First-principles data

crystal; symmetry; theory; remark; result; experiment
AlCo2Mo; No. 225; DFT-PBEsol; -; "density 8.132 g/cm3; ⟨dNN⟩ 2.518 angstrom; cell parameter a 5.816 angstrom; average nearest-neighbor distance at the 8-coordinate Mo site 2.518 angstrom"; -
FeCeO3; No. 167; DFT-PBEsol; doubtful; "density 7.423 g/cm3; ⟨dNN⟩ 2.018 angstrom; cell parameter a 5.470 angstrom; c-axis length 12.64 angstrom; average nearest-neighbor distance at the 9-coordinate Ce site 2.543 angstrom"; FeCeO3 (perovskite, Pnma): density = 6.827 g/cm³ (from unit-cell volume)
Heusler SnRh2Zr; -; DFT-PBEsol; -; "density 10.26 g/cm3; ⟨dNN⟩ 2.796 angstrom; cell parameter a 6.457 angstrom; average nearest-neighbor distance at the 8-coordinate Rh site 2.796 angstrom"; -
Bi2Y4Se9; No. 2; r2SCAN+D3(BJ); -; "density 5.721 g/cm3; ⟨dNN⟩ 2.797 angstrom; cell parameter a 7.140 angstrom; lattice parameter b 7.171 angstrom; c-axis length 9.994 angstrom; average nearest-neighbor distance at the 6-coordinate Y site 2.884 angstrom"; -